Computed values

At the DFT-r2SCAN level, NiBe31O32 (No. 42) shows a density of 3.04 g cm⁻³, an energy relative to competing phases of 42 meV per atom and a cohesive energy of the solid of 6.21 eV/atom.
According to DFT-r2SCAN, Pt4Tb3Si4 (No. 71) has a G-modulus of 41 GPa and a Young's modulus of 112 GPa.
According to DFT-r2SCAN, the (201) surface of MnMo17N36 (Cm) (remark: may be polar) has an E_surf of 2.2 J m⁻².
According to DFT-r2SCAN, the (11-20) surface of ZnMg8N6 (No. 193) has an ionization potential of 3.3 eV.
According to DFT-r2SCAN, the C interstitial in W7Ta (No. 229) has a binding energy Eb of one inserted C atom of -1.39 eV, a volume change on inserting one C atom of 9.2 Å^3 and a M_tot(host cell + one C atom) − M_tot(host cell) of 0.00 Bohr magnetons.
At the DFT-r2SCAN level, Al2Si2O7 (C2/c) shows a G-modulus of 88 GPa and a Young's modulus of 220 GPa.
According to DFT-r2SCAN, CeNaS2 (No. 166) (remark: the magnetic order is undecided) has a maximum on-site magnetic moment of 0.99 Bohr magnetons, a saturation magnetization of 0.12 T and an energy change from FM to the most stable non-FM ordering of 0.0 meV per magnetic atom.
At the r2SCAN+rVV10 level, the (312) surface of AlTh2 (No. 140) shows a workfunction of 3.4 eV.